DFT results

compound; space group; theory; DOS near EF (about ±0.4 eV) [states/eV per atom]
ZnAuTi4C2; P-6m2, no. 187; HSE12s; 0.475